Computed values

SnPd<sub>5</sub>Se<sub>2</sub> (I4/mmm, #139) was studied in DFT (r2SCAN), where its ρ<sub>ph</sub>(300 K) along the best-conducting direction (r2SCAN) equals 34.45 μΩ·cm.
yttrium orthoferrite (YFeO<sub>3</sub>) (R-3c, #167) was studied in r2SCAN+U, where its maximum atomic magnetic moment μ<sub>max</sub> equals 3.93 Bohr magnetons, its spontaneous magnetization equals 0.00 T and its FM stabilisation energy against the most favourable competing order equals -232 meV per magnetic atom. Measurements on YFeO3 (Pnma) find a saturation magnetisation of 0.0105 T (orthoferrite, weak net moment).